Calculated properties

We ran hybrid DFT (HSE06) on a pair made of an oxygen vacancy and tungsten substituting for hafnium in baddeleyite-type hafnia (charge 0, spin 1, on the O site with 4 Hf at a mean 2.20 Å, about C1 symmetry, nucleus: W with 6 O at 2.06 to 2.19 Å, part of the defect and with the most spin) (remark: transition-metal guests' couplings missed their lab check; the orbital term is left out, and may be large; the isotropic part lacks core polarization; in a test radical the isotropic part was over 25% off the all-electron value) and found that its axial part b of the tungsten-183 hyperfine interaction (A∥ = a_iso + 2b) is 8.40 MHz.